First-principles data

Task: estimate the rev-vdW-DF2 result for rhombohedral CaRuN2 (#160) (on the lattice of PbRuN2).
Answer: D(E) averaged from about 0.2 eV below to about 0.2 eV above EF 0.360 states/eV per atom and average Fermi velocity 2.455 10⁵ m/s

Q: What does LDA (VWN) give for orthorhombic NbV2Si6 (#21) (at 6 GPa)?
A: The D(E) averaged from about 0.2 eV below to about 0.2 eV above EF is 0.481 states/eV per atom.

Task: estimate the GGA-PBEsol result for monoclinic PtPdGeSi (#6) (+2.4% uniaxial strain along [100]).
Answer: D(E) averaged from about 0.2 eV below to about 0.2 eV above EF 0.271 states/eV per atom, strain energy 3.586 meV/atom and stress along the uniaxial loading direction (positive for tension) 3.191 GPa

Task: estimate the r²SCAN result for trigonal ZrSnTe4 (#164).
Answer: D(E) averaged from about 0.2 eV below to about 0.2 eV above EF 0.235 states/eV per atom

Task: estimate the r²SCAN result for hexagonal Ni2Ge (#194) (-2% biaxial strain in the (0001) plane).
Answer: D(E) averaged from about 0.2 eV below to about 0.2 eV above EF 0.587 states/eV per atom

Q: What does rev-vdW-DF2 give for cubic NiHg4 (#229)?
A: The D(E) averaged from about 0.2 eV below to about 0.2 eV above EF is 0.245 states/eV per atom.

Q: What does GGA-PBE give for trigonal ordered W0.25Mo0.75N (#164) (+4.5% biaxial strain in the (0001) plane)?
A: The D(E) averaged from about 0.2 eV below to about 0.2 eV above EF is 0.442 states/eV per atom, the strain energy is 77.09 meV/atom and the average in-plane stress (tensile positive) is 25.32 GPa.

Q: What does GGA-PBE give for hcp Y (#194)?
A: The D(E) averaged from about 0.2 eV below to about 0.2 eV above EF is 1.963 states/eV per atom and the average Fermi velocity is 2.821 10⁵ m/s.